Relaxed structures from a DFT study of interstitial Ta in Al2O3 (R-3c)

They can include metastable forms and reference structures, such as a clean host or a free molecule. Learned potentials proposed many of the starting structures, and made any amorphous part.

A periodic cell (Al76O114Ta, charge +2, net moment 1 μB), relaxed in HSE06:
191
Lattice="4.7596 10.9917 -4.3321 7.1393 -9.6178 -4.3321 -11.8989 -1.374 -4.3321" pbc="T T T"
Al -0.019 0.02 -11.073
Al -0.026 -2.755 -10.586
Al -2.38 1.377 -10.584
Al 2.387 1.402 -10.587
O -3.088 -5.39 -9.753
O -3.099 -2.863 -9.752
O 1.644 -2.873 -9.776
O 4.045 -1.262 -9.777
O 1.451 0.014 -9.776
O -0.922 -4.124 -9.745
O -0.729 -1.256 -9.746
O -3.285 0.006 -9.74
O 6.22 -0.003 -9.747
O -0.726 1.266 -9.745
O 4.039 1.263 -9.749
O -3.108 2.861 -9.744
O 1.651 2.861 -9.745
O -0.925 4.12 -9.747
O -3.111 5.387 -9.75
Al 2.379 -1.374 -9.106
Al -4.709 -5.534 -8.91
Al -0.007 -5.501 -8.907
Al -2.376 -1.379 -8.909
Al 7.147 -1.379 -8.908
Al -4.757 2.742 -8.898
Al 0 2.757 -8.907
Al 4.753 2.751 -8.91
Al -2.358 6.854 -8.892
Al -4.764 -8.25 -8.418
Al 2.377 -4.152 -8.438
Al -2.38 -4.125 -8.43
Al -4.707 0.02 -8.418
Al -0.022 0.016 -8.436
Al 4.79 0.014 -8.44
Al 9.511 0.005 -8.42
Al -2.38 4.113 -8.421
Al 2.377 4.128 -8.431
Al -4.758 8.244 -8.223
O -3.834 -9.612 -7.58
O -6.41 -8.363 -7.575
O -1.646 -8.355 -7.583
O -4.017 -6.771 -7.588
O 0.725 -6.755 -7.581
O -6.182 -5.533 -7.581
O -1.457 -5.496 -7.585
O 3.299 -5.496 -7.575
O -4.025 -4.243 -7.583
O 0.73 -4.228 -7.577
O 5.503 -4.246 -7.593
O -6.395 -2.626 -7.561
O -1.664 -2.639 -7.592
O 3.156 -2.649 -7.641
O 7.872 -2.637 -7.587
O -3.828 -1.374 -7.579
O 0.905 -1.402 -7.637
O 5.684 -1.375 -7.583
O 10.439 -1.371 -7.582
O -6.362 -0.089 -7.579
O -1.649 -0.108 -7.575
O 3.103 -0.069 -7.641
O 7.87 -0.114 -7.582
O -4.019 1.498 -7.577
O 0.731 1.483 -7.579
O 5.491 1.485 -7.575
O 10.246 1.486 -7.582
O -1.455 2.75 -7.582
O 8.066 2.735 -7.575
O -6.211 2.751 -7.576
O 3.306 2.764 -7.592
O -4.031 4.009 -7.583
O 0.729 4.009 -7.584
O 5.485 4.006 -7.579
O -6.418 5.607 -7.58
O -1.654 5.603 -7.583
O 3.102 5.61 -7.584
O -3.831 6.856 -7.553
O 0.905 6.863 -7.589
O -6.425 8.132 -7.552
O -1.65 8.126 -7.582
O -4.024 9.743 -7.553
Al -0.053 -2.77 -6.752
Al 4.818 -2.782 -6.755
Al 2.382 1.434 -6.757
Al -7.128 -6.888 -6.731
Al -2.378 -6.868 -6.743
Al 2.37 -6.872 -6.737
Al -4.74 -2.755 -6.732
Al 9.519 -2.751 -6.743
Al 2.404 -1.374 -6.661
Al -7.125 1.388 -6.731
Al -2.381 1.383 -6.737
Al 7.149 1.371 -6.736
Al -4.767 5.468 -6.742
Al 0 5.493 -6.744
Al 4.746 5.484 -6.731
Al -2.354 9.625 -6.743
Al 2.38 -9.615 -6.253
Al -4.759 -5.505 -6.26
Al -0.014 -5.51 -6.265
Al 4.764 -5.515 -6.266
Al -2.4 -1.367 -6.264
Al 7.166 -1.375 -6.266
Al -4.761 2.746 -6.253
Al -9.509 2.75 -6.26
Al -0.011 2.766 -6.265
Al 4.773 2.76 -6.266
Al -2.36 6.85 -6.255
Al 2.371 6.873 -6.26
Al -7.086 -1.352 -6.244
Al 7.137 6.81 -6.239
O 4.027 -9.729 -5.41
O 1.647 -8.144 -5.408
O 6.396 -8.12 -5.403
O -0.929 -6.873 -5.421
O 3.83 -6.873 -5.411
O -3.12 -5.62 -5.42
O 1.636 -5.645 -5.418
O 6.416 -5.614 -5.418
O -5.49 -4.014 -5.421
O -0.777 -4.033 -5.418
O 4.048 -4.01 -5.439
O 1.389 -2.875 -5.385
O 6.272 -2.782 -5.423
O -8.045 -2.72 -5.36
O -3.311 -2.748 -5.417
O -10.295 -1.473 -5.356
O -5.475 -1.483 -5.404
O -0.744 -1.496 -5.436
O 4.2 -1.461 -5.397
O -7.869 0.106 -5.419
O -3.114 0.121 -5.413
O 6.461 0.122 -5.419
O 1.536 0.208 -5.388
O -10.438 1.374 -5.421
O -5.683 1.374 -5.411
O -0.958 1.411 -5.416
O 3.822 1.384 -5.439
O -7.864 2.633 -5.415
O -3.123 2.649 -5.408
O 6.417 2.634 -5.413
O 1.652 2.679 -5.419
O -5.493 4.233 -5.413
O -0.729 4.241 -5.421
O 4.034 4.238 -5.417
O -3.306 5.49 -5.417
O 1.453 5.509 -5.421
O 6.213 5.48 -5.404
O -0.727 6.757 -5.415
O 4.028 6.759 -5.421
O 6.416 8.313 -5.356
O 1.65 8.358 -5.415
O 3.835 9.619 -5.414
Al 4.752 -8.243 -4.564
Al 2.417 -4.257 -4.574
Al -2.432 -4.142 -4.578
Al -9.517 0.03 -4.558
Al -4.759 0.003 -4.566
Al -0.15 0.043 -4.562
Al 4.864 0.097 -4.579
Al -2.375 4.128 -4.578
Al 2.387 4.174 -4.579
Al 4.729 8.23 -4.556
Ta 2.38 -1.374 -4.332
Al 2.372 -6.922 -4.086
Al -0.104 -2.845 -4.085
Al 4.909 -2.791 -4.102
Al -4.763 -2.743 -4.087
Al -7.132 1.379 -4.09
Al -2.431 1.412 -4.086
Al 2.343 1.509 -4.09
Al 0.008 5.495 -4.1
Al 4.766 5.493 -4.086
O 3.224 -2.956 -3.277
O 0.559 -1.287 -3.267
O -6.218 0.002 -3.251
O 3.37 0.127 -3.279
O 0.93 4.125 -3.253
O 3.113 5.396 -3.256
O 3.108 -5.427 -3.246
O 0.937 -4.132 -3.225
O -1.701 -2.87 -3.245
O -4.041 -1.259 -3.244
O -1.512 0.034 -3.241
O -4.051 1.268 -3.243
O 0.712 1.262 -3.225
O -1.656 2.866 -3.246
O 3.124 2.897 -3.246
Al -2.406 -1.373 -2.398
Al -0.004 2.767 -2.398
Al 2.355 -1.374 -2.004
Al -0.059 0.034 -1.909

A periodic cell (Al76O114Ta, charge +4, net moment 1 μB), relaxed in HSE06:
191
Lattice="4.7596 10.9917 -4.3321 7.1393 -9.6178 -4.3321 -11.8989 -1.374 -4.3321" pbc="T T T"
Al 0.004 0.006 -11.068
Al 0.004 -2.738 -10.6
Al -2.366 1.384 -10.586
Al 2.367 1.383 -10.58
O 6.305 -0.085 -9.892
O -3.104 -5.356 -9.751
O -0.957 -4.096 -9.757
O 1.642 -2.858 -9.757
O -0.724 -1.259 -9.765
O -3.328 -0.01 -9.751
O -3.255 -2.793 -9.662
O 4.021 -1.246 -9.732
O 1.458 0.004 -9.746
O -0.732 1.245 -9.733
O 4.055 1.25 -9.742
O -3.128 2.841 -9.747
O 1.649 2.863 -9.741
O -0.947 4.045 -9.747
O -3.135 5.354 -9.746
Al -4.736 -5.583 -8.919
Al 0.018 -5.497 -8.909
Al 2.357 -1.379 -8.908
Al 7.14 -1.374 -8.875
Al -2.316 -1.311 -8.919
Al -0.004 2.717 -8.888
Al -4.768 2.763 -8.909
Al 4.77 2.754 -8.911
Al -2.448 6.825 -8.858
Al -4.759 -2.748 -8.498
Al -4.765 -8.271 -8.423
Al -2.29 -4.143 -8.403
Al 2.372 -4.119 -8.435
Al 0.027 0.008 -8.423
Al 4.694 0 -8.424
Al -4.786 0.088 -8.403
Al 9.552 0.056 -8.424
Al -2.395 4.1 -8.417
Al 2.384 4.092 -8.423
Al -4.787 8.255 -8.423
O -3.842 -9.613 -7.572
O -6.408 -8.356 -7.584
O -1.651 -8.354 -7.565
O -4.013 -6.759 -7.589
O 0.737 -6.746 -7.58
O -6.196 -5.534 -7.62
O -1.443 -5.5 -7.574
O 3.32 -5.471 -7.581
O -4 -4.171 -7.576
O 0.728 -4.234 -7.598
O 5.525 -4.178 -7.586
O -6.371 -2.694 -7.576
O -1.629 -2.599 -7.62
O 3.089 -2.63 -7.591
O 7.882 -2.634 -7.622
O -3.907 -1.379 -7.576
O 0.922 -1.372 -7.584
O 5.677 -1.387 -7.622
O 10.375 -1.371 -7.586
O -6.454 -0.111 -7.62
O -1.659 -0.096 -7.589
O 3.096 -0.118 -7.566
O 7.86 -0.101 -7.622
O 5.519 1.426 -7.586
O -4.034 1.5 -7.574
O 0.727 1.479 -7.572
O 10.249 1.499 -7.566
O -6.216 2.747 -7.598
O -1.458 2.747 -7.565
O 3.318 2.726 -7.59
O 8.077 2.762 -7.591
O -4.046 4.011 -7.58
O 0.732 3.986 -7.586
O 5.501 3.982 -7.581
O -6.441 5.611 -7.581
O -1.688 5.589 -7.553
O 3.121 5.579 -7.578
O 0.943 6.813 -7.566
O -3.868 6.873 -7.578
O -6.437 8.129 -7.59
O -1.71 8.142 -7.566
O -4.053 9.739 -7.586
Al 0 8.244 -7.076
Al 4.694 -2.752 -6.772
Al 9.556 -2.803 -6.772
Al 7.169 1.433 -6.772
Al -0.015 5.423 -6.765
Al -2.435 9.667 -6.765
Al -7.168 -6.892 -6.74
Al -2.348 -6.876 -6.726
Al 2.389 -6.84 -6.746
Al 0.034 -2.762 -6.74
Al -7.144 1.41 -6.74
Al -2.39 1.404 -6.726
Al 2.373 1.374 -6.736
Al -4.79 5.488 -6.746
Al 4.782 5.473 -6.746
Al 7.14 -1.374 -6.499
Al 2.417 -9.551 -6.251
Al -4.773 -5.67 -6.26
Al 0.018 -5.501 -6.256
Al 4.767 -5.504 -6.268
Al 2.364 -1.367 -6.253
Al -7.283 -1.276 -6.26
Al -2.223 -1.299 -6.26
Al -9.517 2.731 -6.254
Al 4.749 2.746 -6.268
Al -4.764 2.766 -6.256
Al 2.42 6.804 -6.251
Al -2.456 6.868 -6.251
Al 7.127 6.857 -6.256
Al -0.002 2.732 -6.248
Ta -4.759 -2.748 -5.972
O -0.699 6.876 -5.56
O 1.534 8.322 -5.56
O 4.05 -9.729 -5.4
O 1.662 -8.128 -5.403
O 6.414 -8.134 -5.414
O -0.918 -6.871 -5.412
O 3.844 -6.863 -5.425
O -3.115 -5.596 -5.425
O 1.665 -5.61 -5.424
O 6.411 -5.614 -5.432
O -5.611 -4.303 -5.403
O -0.689 -4.018 -5.414
O 4.071 -3.993 -5.425
O 1.484 -2.756 -5.415
O -8.048 -2.748 -5.425
O -2.987 -2.708 -5.403
O -10.244 -1.485 -5.409
O -0.649 -1.469 -5.415
O 4.053 -1.504 -5.419
O -5.68 -1.233 -5.403
O -3.115 0.1 -5.425
O 1.668 0.118 -5.401
O -7.922 0.172 -5.415
O -10.455 1.385 -5.401
O -5.695 1.412 -5.414
O -0.924 1.371 -5.409
O 3.832 1.377 -5.432
O -3.11 2.64 -5.412
O 1.648 2.635 -5.414
O 6.406 2.593 -5.425
O -7.874 2.662 -5.415
O -5.493 4.247 -5.424
O 4.034 4.225 -5.425
O -0.73 4.26 -5.41
O -3.311 5.504 -5.403
O 1.448 5.479 -5.4
O 6.208 5.485 -5.424
O 4.029 6.746 -5.403
O 6.408 8.352 -5.412
O 3.815 9.603 -5.41
O 6.349 -2.655 -5.33
O 6.426 -0.049 -5.33
Al 4.767 -8.221 -4.575
Al 2.371 -4.137 -4.577
Al -9.543 0.019 -4.556
Al 0.029 0.012 -4.556
Al 4.673 0.023 -4.587
Al -2.39 4.128 -4.578
Al 2.396 4.104 -4.575
Al 4.76 8.231 -4.578
Al -2.307 -4.159 -4.526
Al -4.763 0.081 -4.526
Al 2.387 -6.865 -4.103
Al 0.027 -2.751 -4.085
Al 4.697 -2.815 -4.071
Al -7.15 1.399 -4.085
Al -2.356 1.392 -4.091
Al 2.36 1.393 -4.091
Al 0.033 5.439 -4.092
Al 4.761 5.487 -4.103
O 3.109 -5.383 -3.266
O -1.437 0.014 -3.254
O 3.293 -0.015 -3.257
O -1.64 2.884 -3.257
O 3.107 2.858 -3.252
O 3.114 5.364 -3.259
O 0.929 -4.135 -3.248
O -1.617 -2.883 -3.22
O 3.098 -2.87 -3.242
O 0.73 -1.263 -3.233
O -3.992 -1.216 -3.234
O -6.214 0.041 -3.22
O -4.012 1.287 -3.246
O 0.735 1.264 -3.24
O 0.934 4.114 -3.234
Al -2.309 -1.351 -2.433
Al 2.359 -1.398 -2.394
Al 0.003 2.742 -2.404
Al 0.014 0.006 -1.916

A periodic cell (Al76O114Ta, charge +3), relaxed in HSE06:
191
Lattice="4.7596 10.9917 -4.3321 7.1393 -9.6178 -4.3321 -11.8989 -1.374 -4.3321" pbc="T T T"
Al 0 0.002 -11.071
Al 0.004 -2.741 -10.596
Al -2.365 1.378 -10.589
Al 2.366 1.383 -10.576
O -3.1 -5.364 -9.753
O -0.951 -4.105 -9.753
O 1.644 -2.858 -9.752
O -0.72 -1.256 -9.761
O -3.324 -0.004 -9.753
O 6.22 -0.002 -9.774
O -3.251 -2.797 -9.67
O 4.015 -1.253 -9.726
O 1.457 0.004 -9.743
O -0.73 1.246 -9.735
O 4.028 1.268 -9.733
O -3.126 2.837 -9.747
O 1.644 2.867 -9.738
O -0.949 4.041 -9.749
O -3.146 5.341 -9.743
Al 7.14 -1.375 -9.005
Al -4.734 -5.578 -8.923
Al 0.018 -5.499 -8.909
Al 2.367 -1.375 -8.904
Al -2.321 -1.312 -8.923
Al -0.005 2.719 -8.884
Al -4.766 2.764 -8.909
Al 4.76 2.757 -8.902
Al -2.467 6.808 -8.863
Al -4.759 -2.749 -8.508
Al -4.767 -8.273 -8.426
Al -2.289 -4.145 -8.409
Al 2.376 -4.122 -8.434
Al 0.029 0.007 -8.426
Al 4.734 0.005 -8.427
Al 9.538 0.019 -8.427
Al -4.784 0.089 -8.409
Al -2.389 4.096 -8.415
Al 2.373 4.099 -8.412
Al -4.775 8.26 -8.412
O -3.842 -9.616 -7.571
O -6.409 -8.362 -7.582
O -1.656 -8.35 -7.565
O -4.014 -6.767 -7.588
O 0.734 -6.75 -7.577
O -6.205 -5.549 -7.638
O -1.443 -5.5 -7.569
O 3.314 -5.481 -7.58
O -4 -4.197 -7.604
O 0.732 -4.239 -7.596
O 5.51 -4.204 -7.558
O -6.393 -2.681 -7.604
O -1.61 -2.601 -7.638
O 3.088 -2.636 -7.588
O 7.896 -2.634 -7.621
O -3.884 -1.367 -7.604
O 0.927 -1.37 -7.582
O 5.671 -1.399 -7.621
O 10.405 -1.371 -7.558
O -6.461 -0.096 -7.638
O -1.652 -0.094 -7.588
O 3.108 -0.116 -7.567
O 7.853 -0.09 -7.621
O -4.034 1.499 -7.569
O 0.729 1.48 -7.571
O 5.504 1.452 -7.558
O 10.246 1.488 -7.567
O -1.46 2.74 -7.565
O 3.31 2.737 -7.582
O -6.214 2.752 -7.596
O 8.074 2.765 -7.588
O -4.04 4.009 -7.577
O 0.723 3.993 -7.577
O 5.497 3.992 -7.58
O -6.429 5.609 -7.58
O -1.677 5.59 -7.556
O 3.124 5.584 -7.577
O -3.865 6.868 -7.577
O -6.423 8.131 -7.582
O -4.042 9.743 -7.577
O 0.966 6.807 -7.51
O -1.726 8.125 -7.51
Al 9.551 -2.801 -6.774
Al 4.699 -2.75 -6.774
Al 7.169 1.427 -6.774
Al -7.172 -6.897 -6.742
Al -2.352 -6.875 -6.72
Al 2.389 -6.85 -6.741
Al 0.04 -2.764 -6.742
Al -7.145 1.416 -6.742
Al -2.389 1.399 -6.72
Al 2.378 1.372 -6.739
Al -0.017 5.437 -6.721
Al -4.781 5.492 -6.741
Al 4.774 5.478 -6.741
Al -2.42 9.661 -6.721
Al 7.14 -1.375 -6.542
Al -4.78 -5.672 -6.271
Al 0.021 -5.505 -6.257
Al 4.765 -5.504 -6.264
Al 2.369 -1.365 -6.257
Al -7.28 -1.269 -6.271
Al -2.217 -1.305 -6.271
Al -9.521 2.733 -6.257
Al 4.752 2.747 -6.264
Al -4.762 2.77 -6.257
Al 7.122 6.856 -6.257
Al 2.396 -9.579 -6.223
Al -0.001 2.73 -6.244
Al 2.407 6.836 -6.223
Al -2.421 6.863 -6.223
Ta -4.759 -2.749 -5.99
O -5.665 -4.32 -5.466
O -2.945 -2.747 -5.465
O -5.667 -1.178 -5.465
O 4.048 -9.721 -5.394
O 1.654 -8.124 -5.4
O 6.416 -8.134 -5.411
O -0.924 -6.865 -5.409
O 3.843 -6.865 -5.42
O -3.125 -5.592 -5.42
O 1.665 -5.61 -5.422
O 6.413 -5.618 -5.429
O -0.672 -4.023 -5.411
O 4.061 -3.994 -5.421
O 1.486 -2.753 -5.414
O -8.039 -2.742 -5.42
O -10.237 -1.483 -5.406
O -0.645 -1.47 -5.417
O 4.045 -1.504 -5.421
O -3.113 0.089 -5.42
O 1.666 0.117 -5.402
O -7.923 0.175 -5.417
O -10.453 1.383 -5.402
O -5.699 1.428 -5.411
O -0.925 1.363 -5.406
O 3.828 1.377 -5.429
O -3.111 2.631 -5.409
O 1.648 2.633 -5.411
O 6.411 2.601 -5.421
O -7.878 2.662 -5.414
O -5.493 4.246 -5.422
O -0.732 4.227 -5.401
O 4.034 4.225 -5.42
O -3.311 5.493 -5.4
O 1.458 5.476 -5.394
O 6.209 5.485 -5.422
O -0.728 6.76 -5.442
O 4.038 6.75 -5.4
O 1.65 8.354 -5.442
O 6.417 8.355 -5.409
O 3.845 9.617 -5.401
O 6.343 -2.657 -5.338
O 6.428 -0.044 -5.338
Al 4.766 -8.232 -4.572
Al 2.369 -4.136 -4.577
Al -9.54 0.019 -4.552
Al 0.028 0.009 -4.552
Al 4.677 0.018 -4.591
Al -2.388 4.117 -4.57
Al 2.388 4.11 -4.572
Al 4.769 8.238 -4.57
Al -2.283 -4.168 -4.53
Al -4.768 0.106 -4.53
Al 2.383 -6.867 -4.102
Al 4.695 -2.815 -4.077
Al 0.027 -2.744 -4.083
Al -7.156 1.395 -4.083
Al -2.356 1.379 -4.08
Al 2.36 1.394 -4.094
Al 0.009 5.47 -4.095
Al 4.762 5.492 -4.102
Al -4.759 -2.748 -3.513
O 3.104 -5.385 -3.264
O 3.288 -0.011 -3.256
O -1.645 2.871 -3.25
O 3.103 2.861 -3.25
O 3.119 5.365 -3.256
O 0.928 -4.131 -3.245
O -1.623 -2.875 -3.224
O 3.099 -2.87 -3.237
O 0.737 -1.261 -3.233
O -3.998 -1.195 -3.178
O -6.218 0.031 -3.224
O -1.439 0.002 -3.245
O -4.018 1.286 -3.244
O 0.734 1.264 -3.239
O 0.926 4.122 -3.235
Al -2.32 -1.361 -2.389
Al 2.363 -1.396 -2.388
Al 0.003 2.746 -2.407
Al 0.016 0.006 -1.912

A periodic cell (Al76O114Ta, charge +2, net moment 1 μB), relaxed in HSE06:
191
Lattice="4.7596 10.9917 -4.3321 7.1393 -9.6178 -4.3321 -11.8989 -1.374 -4.3321" pbc="T T T"
Al -0.001 -0.002 -11.07
Al 0.001 -2.742 -10.595
Al -2.366 1.379 -10.592
Al 2.369 1.378 -10.58
O -3.098 -5.372 -9.766
O -0.952 -4.107 -9.752
O 1.643 -2.855 -9.754
O -0.727 -1.261 -9.757
O -3.32 0.004 -9.764
O 6.215 0.005 -9.766
O -3.13 2.835 -9.75
O -0.949 4.01 -9.759
O -3.25 -2.801 -9.676
O 4.013 -1.254 -9.726
O 1.455 0 -9.744
O -0.731 1.238 -9.736
O 4.027 1.266 -9.734
O 1.648 2.857 -9.737
O -3.146 5.338 -9.743
Al 7.139 -1.373 -9.017
Al -4.73 -5.575 -8.918
Al 0.018 -5.5 -8.909
Al 2.368 -1.375 -8.906
Al -2.335 -1.307 -8.909
Al -0.003 2.71 -8.885
Al -4.764 2.767 -8.91
Al 4.763 2.754 -8.904
Al -2.416 6.823 -8.887
Al -4.755 -2.75 -8.502
Al -4.767 -8.277 -8.429
Al -2.295 -4.151 -8.406
Al 2.375 -4.121 -8.436
Al 0.023 0 -8.423
Al 4.735 0.005 -8.431
Al 9.536 0.016 -8.43
Al -4.788 0.094 -8.407
Al -2.385 4.101 -8.419
Al 2.375 4.104 -8.417
Al -4.765 8.253 -8.414
O -6.214 -5.561 -7.657
O -6.471 -0.076 -7.663
O -3.841 -9.62 -7.573
O -6.411 -8.367 -7.588
O -1.654 -8.353 -7.568
O -4.011 -6.786 -7.589
O 0.734 -6.748 -7.576
O -1.44 -5.505 -7.571
O 3.312 -5.48 -7.582
O -3.998 -4.244 -7.64
O 0.731 -4.236 -7.596
O 5.508 -4.205 -7.558
O -6.432 -2.664 -7.637
O -1.621 -2.61 -7.63
O 3.087 -2.636 -7.592
O 7.895 -2.634 -7.621
O 0.926 -1.374 -7.583
O 5.669 -1.399 -7.624
O 10.407 -1.372 -7.556
O -3.873 -1.337 -7.636
O -1.647 -0.101 -7.579
O 3.105 -0.114 -7.572
O 7.853 -0.089 -7.623
O -4.033 1.507 -7.571
O 0.73 1.477 -7.573
O 5.503 1.454 -7.56
O 10.247 1.485 -7.571
O -1.459 2.736 -7.566
O 3.31 2.738 -7.584
O -6.215 2.757 -7.6
O 8.072 2.763 -7.594
O -4.039 4.013 -7.579
O 0.724 3.995 -7.579
O 5.497 3.994 -7.582
O -6.427 5.61 -7.58
O 3.124 5.586 -7.578
O -3.855 6.866 -7.582
O -6.419 8.129 -7.581
O -4.039 9.741 -7.577
O -1.678 5.58 -7.54
O 0.963 6.825 -7.505
O -1.717 8.122 -7.496
Al 9.547 -2.8 -6.771
Al 4.699 -2.746 -6.773
Al 7.17 1.424 -6.771
Al -7.169 -6.895 -6.744
Al -2.348 -6.88 -6.721
Al 2.39 -6.852 -6.744
Al 0.03 -2.763 -6.737
Al -7.142 1.413 -6.744
Al -2.386 1.391 -6.72
Al 2.379 1.373 -6.739
Al -4.775 5.5 -6.746
Al -0.014 5.45 -6.728
Al 4.772 5.48 -6.743
Al -2.412 9.658 -6.725
Al 7.137 -1.373 -6.543
Al -4.77 -5.689 -6.269
Al 0.021 -5.505 -6.256
Al 4.766 -5.501 -6.265
Al 2.366 -1.366 -6.259
Al -9.521 2.732 -6.262
Al 4.752 2.745 -6.265
Al -4.759 2.779 -6.259
Al 7.126 6.858 -6.254
Al 2.395 -9.584 -6.238
Al -7.244 -1.278 -6.248
Al -2.245 -1.332 -6.247
Al -0.001 2.736 -6.246
Al 2.407 6.844 -6.229
Al -2.417 6.862 -6.234
Ta -4.789 -2.77 -6.047
O -5.645 -1.087 -5.511
O 4.048 -9.719 -5.397
O 1.657 -8.124 -5.403
O 6.415 -8.135 -5.414
O -0.916 -6.872 -5.412
O 3.845 -6.864 -5.423
O -3.107 -5.61 -5.422
O 1.666 -5.611 -5.423
O 6.416 -5.619 -5.434
O -5.645 -4.416 -5.447
O -0.666 -4.026 -5.407
O 4.055 -3.994 -5.427
O 1.487 -2.754 -5.414
O -8.049 -2.741 -5.417
O -2.933 -2.724 -5.382
O -10.24 -1.483 -5.404
O -0.641 -1.469 -5.417
O 4.036 -1.502 -5.432
O -3.097 0.11 -5.418
O 1.666 0.118 -5.405
O -7.926 0.181 -5.421
O -10.453 1.38 -5.407
O -0.916 1.37 -5.403
O 3.825 1.375 -5.434
O -5.702 1.461 -5.406
O -3.108 2.64 -5.412
O 1.649 2.634 -5.414
O 6.413 2.608 -5.427
O -7.882 2.667 -5.417
O -0.729 4.228 -5.4
O 4.034 4.225 -5.423
O -5.493 4.254 -5.424
O -3.312 5.497 -5.399
O 1.46 5.479 -5.397
O 6.209 5.486 -5.424
O 4.039 6.748 -5.396
O -0.73 6.754 -5.431
O 1.657 8.357 -5.43
O 6.414 8.354 -5.411
O 3.847 9.621 -5.397
O 6.336 -2.655 -5.347
O 6.428 -0.041 -5.35
Al 4.764 -8.235 -4.575
Al 2.368 -4.136 -4.575
Al -9.537 0.016 -4.557
Al 0.027 0.009 -4.555
Al 4.675 0.015 -4.582
Al -4.763 0.106 -4.557
Al -2.387 4.12 -4.573
Al 2.387 4.113 -4.576
Al 4.769 8.24 -4.571
Al -2.295 -4.152 -4.536
Al 2.383 -6.868 -4.104
Al 4.694 -2.815 -4.082
Al 0.027 -2.744 -4.08
Al -7.151 1.393 -4.088
Al -2.356 1.378 -4.084
Al 2.363 1.394 -4.092
Al 0.007 5.474 -4.1
Al 4.762 5.494 -4.103
Al -4.765 -2.737 -3.616
O 3.104 -5.387 -3.266
O -1.645 2.871 -3.251
O 3.102 2.867 -3.254
O 3.119 5.368 -3.26
O 0.931 -4.132 -3.245
O -1.598 -2.878 -3.194
O 3.098 -2.87 -3.238
O 0.742 -1.259 -3.233
O -4.001 -1.198 -3.174
O -6.22 0.036 -3.219
O -1.438 0.001 -3.245
O 3.285 0.001 -3.247
O -4.017 1.288 -3.25
O 0.734 1.266 -3.241
O 0.925 4.122 -3.241
Al -2.327 -1.366 -2.394
Al 2.371 -1.387 -2.388
Al 0.003 2.748 -2.409
Al 0.016 0.004 -1.914
